Simulation summary

Compound, Case, Functional, Remark, "BE (positive if bound) vs. 2 separate interstitial H 4.7 Å into a-HfO2, EF set at the a-InGaZn4O7 VBM [eV]", "H binding energy, positive when bound, referenced to 2 separate H_i 4.7 Å into a-HfO2, EF at mid-gap of a-InGaZn4O7 [eV]", "Energy gained by binding 2 separate interstitial H atoms from 4.7 Å into a-HfO2 (positive if bound), EF at the bottom of the a-InGaZn4O7 conduction band [eV]"
O vacancy decorated with 2 H atoms near the amorphous HfO2/amorphous InGaZn4O7 interface, "0.2 Å deep in a-HfO2, measured from interface 1", hybrid DFT (HSE06), one site in one model; the defect moves or rebonds away from this site; a lower structure may be missing; the passivant doesn't stay bonded at the defect; not checked against measurements, -1.83, -1.83, -1.83